Simulation summary

Cu7AgO4 [P2/m] was studied in MACE-MPA-0 (machine-learned potential), where its formation energy equals -0.46 eV per atom.
Within PET-MAD-S 1.6 (machine-learned potential), 4H-SiC [P63mc] (started as P63mc (form 1)) is found to have a formation energy of -0.34 eV per atom. Measurements on it find a formation enthalpy of -66.6 kJ/mol (4H).
Within PBE, InLiCs2Cl6 [R-3m] is found to have a formation energy of -1.73 eV per atom.
Within r2SCAN+rVV10, cubic perovskite strontium hafnate (remark: doubtful: it includes the strain energy of another functional's geometry) is found to have a formation energy of -3.78 eV per atom. Experiment gives SrHfO3 (monoclinic) a formation enthalpy of -3.6972 eV/atom (298 K).
MoCrN [P4/nmm] was studied in rSCAN (remark: doubtful: it includes the strain energy of another functional's geometry), where its formation energy equals -0.28 eV per atom.
InAsF4 [Cmmm] was studied in PBEsol, where its formation energy equals -1.77 eV per atom.
Cd3BN3 [P4/mmm] was studied in r2SCAN (remark: doubtful: it includes the strain energy of another functional's geometry), where its formation energy equals 0.06 eV per atom.
Within r2SCAN, Zr2GeSiO8 [I-4] (remark: doubtful: it includes the strain energy of another functional's geometry) is found to have a formation energy of -3.11 eV per atom.
Within PBE, NiIrHf4 [F-43m] is found to have a formation energy of -0.56 eV per atom.
SiSn [P63/mmc] was studied in rSCAN (remark: doubtful: it includes the strain energy of another functional's geometry), where its formation energy equals 0.51 eV per atom.
NbMoCo6 [P-6m2] was studied in WC (remark: doubtful: it includes the strain energy of another functional's geometry), where its formation energy equals -0.18 eV per atom.
Al4Rh6YLa [P6/mmm] was studied in WC (remark: doubtful: it includes the strain energy of another functional's geometry), where its formation energy equals -0.87 eV per atom.
Sn2Pb2S3Te [Pmmm] was studied in PBE, where its formation energy equals -0.39 eV per atom.
Within PBE+D3, LiInSe [C2/m] (remark: doubtful: it includes the strain energy of another functional's geometry) is found to have a formation energy of -0.56 eV per atom.
Within MACE-MPA-0 (machine-learned potential), BaCu [P63/mmc] is found to have a formation energy of -0.07 eV per atom.
ZnHgSeTe [R3m] was studied in PET-MAD-S 1.6 (machine-learned potential), where its formation energy equals -0.46 eV per atom.
Sn4FeEr [Pmma] was studied in PBE, where its formation energy equals -0.07 eV per atom.
Within SevenNet-0 (machine-learned potential), PbCaZrTiO6 [F-43m] is found to have a formation energy of -2.73 eV per atom.
Zn2SeTe [P3m1] was studied in PET-OMAD-S (machine-learned potential), where its formation energy equals -0.51 eV per atom.
CdAu2SiSe4 [I-4] was studied in PET-MAD-S 1.6 (machine-learned potential), where its formation energy equals -0.27 eV per atom.
InCu2ScO4 [P-3m1] was studied in PBE, where its formation energy equals -1.72 eV per atom.
Within optB88-vdW, HfZr2SiO8 [I-42m] (remark: doubtful: it includes the strain energy of another functional's geometry) is found to have a formation energy of -3.58 eV per atom.
Fe3Co3Pt2 [Pmmm] was studied in r2SCAN (remark: doubtful: it includes the strain energy of another functional's geometry), where its formation energy equals -0.18 eV per atom.
Within PBE, InCuAgPd [P3m1] (remark: doubtful: it includes the strain energy of another functional's geometry) is found to have a formation energy of 0.01 eV per atom.